| crystal | symmetry | case | theory | remark | result |
|---|---|---|---|---|---|
| Au_Mo in a-Mo2C | - | sample mean, one value per site | r2SCAN meta-GGA | a learned potential made the glass | Bader charge of Au -0.82 e; Bader volume of Au 18.5 Å³; magnetic moment of Au 0 μB; distance from Au to its nearest atom 2.41 Å |
| α-cristobalite SiO2(101) with 4.9 single silanols per nm² | - | N atom (in C8H21HfN2O; bonded to 2 C and Hf; one of 2 alike) of the adsorbed product of the step O-Hf(NEt2)3* + H2O → O-Hf(NEt2)2(OH)* + HNEt2 (earlier: Hf(NEt2)4 binds at O-H and loses NEt2 as HNEt2), coverage 0.61 per nm² | HSE06 ΔSCF on r2SCAN+rVV10 geometries | not checked against measurements; the product may have lower forms | core-level N 1s binding-energy shift (relative to N bonded to 2 C and Hf in gaseous Hf(NEt2)4) 0.01 eV |
| tetragonal SrTiO3 | I4/mcm | Mn on Ti's site, charge -2, spin 5/2, about Ci symmetry, nucleus: Mn with 6 O at 2.08 to 2.09 Å, part of the defect and with the most spin | r2SCAN on HSE06 geometries | some of the distortion may be the host's own | net spin on the atom (in its Voronoi cell) 4.375 electrons |
| indium zinc oxide (amorphous, 1 In per 2 Zn) | - | O atom (of a hydroxyl; neighbours In at 2.12 Å (which has 6 O), In at 2.14 Å (6 O); H at 0.978 Å; 0.98 Å from the defect) at interstitial H (charge +1; as a hydroxyl; nearest metals Zn at 2.3 Å, In at 2.5 Å, In at 2.6 Å, In at 2.8 Å and In at 2.9 Å) | r2SCAN with a full core hole | such values missed their lab check; a learned potential made the glass | shift of the onset of the O K-edge absorption (relative to the same atom without the defect) 1.86 eV; shift of the centroid of the O K-edge absorption (relative to the same atom without the defect) 0.98 eV |
| reaction Ru(cymene)(chd)* → Ru(chd)* + cymene* on Ru(10-11) | - | chd: 1,3-cyclohexadiene, cymene: p-cymene | RPBE//rev-vdW-DF2 | this method puts whole depositions too far uphill; an adsorbate's ring lies on the surface, and has nearly left its metal | reaction energy (each species adsorbed separately) -2.82 eV |
| IGZO | No. 10 | Zn vacancy neighboring a Ga antisite on the Zn site, ordered cation arrangement, net magnetization 1 μB (q = +2), 0 μB (q = +1) | HSE06 hybrid DFT | one charge is never the lowest (negative U); such values missed their lab check | relaxation energy (charge +2, from the geometry of charge +1) 1.32 eV; Huang Rhys factor (charge +2, from the geometry of charge +1) 36; effective phonon energy (charge +2, along the +2/+1 configuration coordinate) 32 meV; relaxation energy (charge +1, from the geometry of charge +2) 1.56 eV; Huang Rhys factor (charge +1, from the geometry of charge +2) 41; effective phonon energy (charge +1, along the +2/+1 configuration coordinate) 35 meV |
| monoclinic ZrO2 | P21/c | Cl on O's site next to La on Zr's site, charge +1, spin 1/2, on the O site with 3 Zr at a mean 2.09 Å, about C1 symmetry, nucleus: Zr with 6 O at 2.04 to 2.23 Å and 1 Cl at 2.60 Å, 4.94 Å from the atom with the most spin | HSE06 hybrid DFT | this charge is never the stable one; the isotropic part is numerically unsure by about 3 MHz; the isotropic part lacks core polarization | principal ⁹¹Zr hyperfine value (smallest in size) -5.93 MHz; principal ⁹¹Zr hyperfine value (middle in size) -6.34 MHz; principal ⁹¹Zr hyperfine value (largest in size) -16.5 MHz |
| a-InGaZnO (In:Ga:Zn = 3:2:1) | - | In atom (bonded to 5 O; to 6 O without the defect; 2.30 Å from the defect) at interstitial H (charge -1; as a hydroxyl; nearest metals Ga at 2.3 Å, In at 2.3 Å, In at 2.6 Å, In at 2.9 Å and Ga at 2.9 Å) | HSE06 on r2SCAN geometries | such values missed their lab check, which had only other elements; a learned potential made the glass; it may ionize in a larger cell; metals trap two of the electrons, and in HSE06 such forms are almost never as stable as charge +1 | quadrupole coupling C_Q of ¹¹⁵In -223 MHz |
| bare wurtzite ZnO(10-10) | - | ordered monolayer of the carboxylic acid C3H6O2 (R-COOH → RCOO* + H*, R = ethyl, H* on a surface anion) | optB88-vdW on rev-vdW-DF2 geometries | not checked against measurements; a small difference, which magnifies errors | reaction energy per added molecule (on going from 2.98 to 3.98 per nm², negative if favourable) -1.7 eV; reaction energy per added molecule (on going from 3.98 to 4.47 per nm², negative if favourable) -1.3 eV |
| F⁻ production by DEA to gas-phase TiF4(C2H4) with TiF3(C2H4) as the neutral fragment | - | - | CCSD(T)//ωB97X-D3(BJ) | not checked against measurements; some of this molecule's thresholds have a large triples correction | thermochemical threshold energy at 0 K 2.03 eV |
| the reaction Ir(CH2CHCH2)(CO)3* → Ir(CH2CHCH)(CO)3* + H* on Ir(211) precovered with 2.2 CH2CHCH2 per nm² | - | 1.82 nm² cell | harmonic transition-state theory on r2SCAN+rVV10//rev-vdW-DF2 | the same calculation in rev-vdW-DF2 missed its lab check on clean surfaces' barriers; it may split as it lands; may be too fast, as any rise to the separated fragments isn't counted | log10 of the forward rate constant in s⁻¹ (200 °C) 8.3; log10 of the forward rate constant in s⁻¹ (300 °C) 9.1; log10 of the forward rate constant in s⁻¹ (400 °C) 9.6 |
| germanium | No. 227 | substitutional Co on the Ge site at a perfect screw dislocation, Burgers vector 1/2⟨110⟩, line along ⟨110⟩, core structure: glide set, reconstructed with a double period, one defect per 16.1 Å of line | r2SCAN meta-GGA | not checked against measurements | transition level above the bulk valence band (0/-1, in the bulk) 0.12 eV; transition level above the bulk valence band (-1/-2, in the bulk) 0.24 eV |
| gaseous ZnCl(NSi2H6) | - | name: chloro(disilylamido)zinc | G0W0@ωB97X-D3(BJ)//ωB97X-D3(BJ) | not checked against measurements | binding energy of occupied level 2 (counted from the highest, with levels of like energy grouped) 11.7 eV; binding energy of occupied level 3 (counted from the highest, with levels of like energy grouped) 11.8 eV; binding energy of occupied level 4 (counted from the highest, with levels of like energy grouped) 11.9 eV; binding energy of occupied level 5 (counted from the highest, with levels of like energy grouped) 12.4 eV; binding energy of occupied level 6 (counted from the highest, with levels of like energy grouped) 12.6 eV; binding energy of occupied level 7 (counted from the highest, with levels of like energy grouped) 13.2 eV |
| OH-terminated m-HfO2(-111) (terminal OH: 2.3 nm⁻², bridging OH: 2.3 nm⁻²) | - | C atom (in C12H14Hf; bonded to 3 H and C; 2.4 Å above the adsorbate-free surface's top heavy atom) of the adsorbed product of the step O-H* + O-Hf(MeCp)2(OMe)* → (O)2Hf(MeCp)2* + MeOH (earlier: Hf(MeCp)2Me(OMe) binds at O-H and loses Me as CH4), surface coverage 0.76 nm⁻² | PBEsol ΔSCF on r2SCAN+rVV10 geometries | not checked against measurements; the product may have lower forms | core-level C 1s binding-energy shift (relative to C bonded to 3 H and C in gaseous Hf(MeCp)2Me(OMe)) -0.40 eV |
| a-InGaZnO (In:Ga:Zn = 2:3:1) | - | O atom (neighbours Ga at 1.83 Å (which has 4 O), Ga at 1.87 Å (4 O), In at 2.00 Å (5 O)), no defects, quench #4, broadening = 1 eV, energy calibrated to expt. ZnO peak | r2SCAN with a full core hole | not checked against measurements; a learned potential made the glass | peak cross-section of the O K-edge absorption (1st of 4 peaks) 1.18 Mb; peak cross-section of the O K-edge absorption (2nd of 4 peaks) 1.18 Mb; peak cross-section of the O K-edge absorption (3rd of 4 peaks) 0.60 Mb; peak cross-section of the O K-edge absorption (4th of 4 peaks) 0.44 Mb |
| gaseous ReO3F | - | name: fluorotrioxorhenium | G0W0@ωB97X-D3(BJ)//ωB97X-D3(BJ) | not checked against measurements | binding energy of occupied level 7 (counted from the highest, with levels of like energy grouped) 17.5 eV; binding energy of occupied level 8 (counted from the highest, with levels of like energy grouped) 18.4 eV; binding energy of occupied level 9 (counted from the highest, with levels of like energy grouped) 30.2 eV; binding energy of occupied level 10 (counted from the highest, with levels of like energy grouped) 38.0 eV |
| single GaSe-type AlSe layer on a single HfSe2 layer in antiparallel orientation and AbC BaaB registry | - | stacking sequence read from the bottom up, capital letters denote anions, lattice-matched by strain | HSE06 on r2SCAN+rVV10 geometries | not checked against measurements | computed band gap 1.26 eV |
| diffusive transport of sulfur in the bulk of molybdenum | - | - | RPBE | the same calculation in r2SCAN missed its lab check | activation energy including any defect formation 2.74 eV |
| Ag at the Σ5 (210)[001] symmetric tilt grain boundary in bcc W | - | 1.11 solute atoms per nm² | RPBE | the same calculation in r2SCAN missed its lab check | segregation energy from its most stable site in bulk W (negative if bound) (most stable site) -1.40 eV |
| SiO2-covered Si(110) | - | O atom (bonded to 2 Si at 1.60 to 1.72 Å with an angle of 138°; 3.4 Å from the defect's centre; 0.1 Å into the amorphous SiO2 from the interface) at interstitial H (charge -1; 2.6 Å into the Si from the interface) in a stack | r2SCAN ΔSCF on HSE06 geometries | atoms' shifts narrowly missed their lab check; one small model of the interface | core-level O 1s binding-energy shift (relative to the mean line inside the amorphous SiO2 without the defect) -2.29 eV |
| w-aluminum nitride | - | Al vacancy neighboring S substituting for N, charge +1, spin 3/2, about Cs symmetry, nucleus: Al with 4 N at 1.88 to 1.89 Å, 1.88 Å from the atom with the most spin, mean of 2 alike, the lower in isotropic coupling's size of 2 such | DD-PBE0 on HSE06 geometries | the ground state is unsure | quadrupole coupling eQVzz/h of ²⁷Al 3.96 MHz; net spin on the atom (in its Voronoi cell) 0.001 electrons |
| α-Al2O3(1-102) (initially bare) after replacement of 6.6 O/nm² with 2 Br per O | - | A = 1.22 nm² per surface cell | HSE06//r2SCAN+rVV10 | a rebuilt layer, which a real surface needn't reach | highest occupied level of the slab's upper half (relative to vacuum) -7.63 eV; lowest unoccupied level of the slab's upper half (relative to vacuum) -2.80 eV |
| silicon | No. 227 | Pd interstitial at the 90° Shockley partial dislocation, Burgers vector 1/6⟨112⟩, line along ⟨110⟩, glide plane (111), core structure: glide set, with the single-period reconstruction, one defect per 15.4 Å of line | r2SCAN meta-GGA | this method missed its lab check; the clean core has a lower form, which was corrected for | binding energy to the dislocation (positive if they attract, Fermi level 0.08 eV above the valence band) 0.85 eV; binding energy to the dislocation (positive if they attract, Fermi level 0.59 eV above the valence band) 0.85 eV |
| the aqueous cleavage of the Si-O bond of SiH(SiH3)2-OH (a cluster model of silicon) by F⁻ | - | 3 further explicit waters, etchant at 1 mol/L, associative path | ωB97M-V/SMD//B3LYP-D4 | this method missed its lab check | Gibbs energy of the intermediate relative to the separated reactants (adduct, 25 °C) 29.2 kJ/mol; Gibbs energy of the product complex relative to the separated reactants (25 °C) 87.4 kJ/mol |